Computed values

With r²SCAN+rVV10, we obtain for bismuth diselenide in C2/m (calculated at 600 K) a median velocity of phonons carrying heat along the best-conducting direction of 1.3 km/s and a median lifetime of phonons carrying heat along the best-conducting direction of 4.6 ps.